When BaSiGe (P2/c) (2 + 2 superlattice) is calculated with DFT-PBEsol, the calculated E_gap is 0.00 eV.